Calculated properties

rigid-ion Morse (force field) gives orthorhombic Zn5MgO6 [C222, No. 21] ((010) biaxial strain, ε = +1.6%) an elastic strain energy of 1.316 meV per atom and a mean in-plane stress σ∥ (positive = tensile) of 1.066 GPa.

SOGGA predicts that orthorhombic Al7Cu2Pt5 [Cmmm, No. 65] ((001) biaxial strain, ε = -0.8%) (remark: doubtful) has an elastic strain energy of 1.112 meV per atom.

DFT-PBEsol predicts that CdHg3Zn3Te7 [R3m] (+2.4% biaxial strain in the (0001) plane, other dimensions held) has an elastic strain energy of 10.45 meV per atom and a mean in-plane stress σ∥ (positive = tensile) of 2.172 GPa.

DFT-r2SCAN gives orthorhombic indium sesquioxide (In2O3) [Cmc2_1, No. 36] ((001) biaxial strain, ε = -1.5%) an elastic strain energy of 2.677 meV per atom and a mean in-plane stress σ∥ (positive = tensile) of -1.462 GPa.